pristine (001) facet of m-HfO2, surface Hf atom (bonded to 4 O, and to Cl of the adsorbate; 0.8 Å below the adsorbate-free surface's top heavy atom) beside reacted HCl (split into Cl (on Hf) and H (on O)), θ = 0.95 nm⁻² by r2SCAN+rVV10 (remark: the surface is metastable, as it has a lower form; other products may be lower) => Hf-O bond length (min) 1.91 Å, largest bonded Hf–O distance 2.17 Å, length of the Hf-Cl bond to the adsorbed species 2.41 Å